Simulation summary

formula & space group & functional & calculated band-gap energy [eV] & experimental value \\
\hline
Nb3CrMn2Ge3 & #38 & DFT (LDA) & 0.00 & - \\
CaMnFeHfO6 & P21 & DFT-HSE06 & 2.25 & - \\
GeTaSe4 & #36 & r2SCAN+rVV10 & 0.09 & - \\
Hf6Nb2Mn11 & R-3m & DFT-r2SCAN & 0.00 & - \\
tetragonal AgGaS2 & - & DFT-HSE06 & 2.25 & band gap 2.7 eV \\
Ag2CdGePo4 & #82 & r2SCAN+rVV10 & 0.00 & - \\
Sc2SnO4 & P21/c & r2SCAN+rVV10 & 1.92 & - \\
InAlSn & #143 & DFT-r2SCAN & 0.00 & - \\